Task: estimate the r2SCAN meta-GGA result for melt-quenched amorphous Si64N16H15O5 (mass density 2.135 g cm⁻³) (remark: a learned potential made the glass).
Answer: static k value 11.876

Q: What does r2SCAN with HSE06's shift give for amorphous Y51Si32Zr17 oxide (remark: a learned potential made the glass)?
A: The calculated optical gap E_opt from Tauc extrapolation is 5.701 eV and the n (λ = 633 nm) is 1.874.